Simulation summary

PBEsol gives CoTiSi4 (R-3m) a lowest optical phonon frequency at Γ (imaginary shown as negative) of 185.8 1/cm.
PBEsol predicts that AlGaIrCa (R3m) has a lowest optical phonon frequency at Γ (imaginary shown as negative) of 123.7 1/cm.
PET-OMAD-S (machine-learned potential) predicts that Ga2Au8Sb (C2/m) has a lowest optical phonon frequency at Γ (imaginary shown as negative) of 23.77 1/cm.
EAM (force field) gives Ag3Au2 (Immm) a lowest optical phonon frequency at Γ (imaginary shown as negative) of 47.64 1/cm.